[r2SCAN] Pd3PtSi2 [Pmc21]: partial DOS of Pd 4d states at EF per eV and Pd atom = 0.090, partial DOS of Pt 5d states at EF per eV and Pt atom = 0.14, partial DOS of Si 3p states at EF per eV and Si atom = 0.21
[r2SCAN] FrTcF8 [P4/nmm]: mean Fr Bader volume = 39.1 Å3, mean Tc Bader volume = 7.4 Å3, mean F Bader volume = 14.6 Å3
[r2SCAN] Mg2Ag8Ga [C2/m]: hyperbolic spectral bandwidth Δ(ħω) = 0.00 eV, mean imaginary dielectric constant ε₂ due to interband transitions at wavelengths of 800 to 2500 nm = 37
[r2SCAN] Sc3Cu4Ge2Si2 [Immm]: avg. Bader charge (Sc) = 1.57 e, avg. Bader charge (Cu) = -0.32 e, avg. Bader charge (Ge) = -0.70 e, avg. Bader charge (Si) = -1.01 e
[r²SCAN + spin-orbit coupling] SrYBr5 [P21/m]: spin splitting of the valence band = 0.00 meV, valence-band spin-splitting constant = 0.00 eV Å, CB spin splitting = 0.00 meV, spin-splitting coefficient αCB = 0.00 eV Å
[r2SCAN] CuAg5 [Cm]: reflectivity (450 nm) = 69 %, reflectivity (550 nm) = 81 %, reflectivity (633 nm) = 90 %, reflectivity (650 nm) = 91 %
[r2SCAN] Y2IrGa8 [P4/mmm]: DOS(EF) (with SOC) = 0.35 per eV per atom
[r2SCAN] BaCu2Sn [P63/mmc]: interband ε2 at 0.5 eV = 23, interband ε2 at 0.75 eV = 19, interband ε2 at 1 eV = 20, interband ε2 at 1.25 eV = 20, interband ε2 at 1.5 eV = 17, interband ε2 at 2 eV = 12